Computed values

GGA-PBEsol gives a 2D sheet of As1 F1 Pt1 (uniaxially strained in-plane by +3%, normal to a shortest lattice vector) a strain energy per atom of 3.700 meV/atom and a uniaxial membrane stress (negative in compression) of 1.298 N/m.
Stillinger-Weber (force field) predicts that Cd1 Hg1 Te4 Zn2 (space group R3m) ((0001) plane strained biaxially by +2.25%, remaining dimensions unchanged) has a strain energy per atom of 11.26 meV/atom and an average in-plane stress (tensile positive) of 2.490 GPa.
rigid-ion Morse (force field) gives Ba1 O6 Sr1 Ti2 (space group Imm2) (+1.2% [100] uniaxial strain) (remark: doubtful) a strain energy per atom of 1.287 meV/atom and a σ_uniaxial (tensile > 0) of 2.772 GPa.
PET-OMat-S (machine-learned potential) predicts that Li1 Nb1 O3 (space group P21/c) (+1% [010] uniaxial strain) has a strain energy per atom of 0.439 meV/atom and a σ_uniaxial (tensile > 0) of 1.117 GPa.
MACE-MPA-0 (machine-learned potential) gives Ba2Sr2Sn3Si5 (space group Cm) (-3% biaxial strain in the (001) plane) a strain energy per atom of 5.789 meV/atom and an average in-plane stress (tensile positive) of -1.137 GPa.
SevenNet-l3i5 (machine-learned potential) predicts that HfPdNi2Ge2 (space group P4mm) (+2.4% shear strain between [100] and [001]) has a strain energy per atom of -0.312 meV/atom and a τ of -0.239 GPa.
MACE-MPA-0 (machine-learned potential) predicts that B4 Nb1 Ti3 (space group Pm) (-3.6% isotropic strain within the (010) plane) has a strain energy per atom of 43.84 meV/atom and an average in-plane stress (tensile positive) of -19.16 GPa.
PET-MAD-S 1.6+D3(BJ) (machine-learned potential) gives La1 Na1 O6 Zr2 (space group I-42m) ((001) plane strained biaxially by +2%, remaining dimensions unchanged) a strain energy per atom of 11.11 meV/atom and an average in-plane stress (tensile positive) of 6.334 GPa.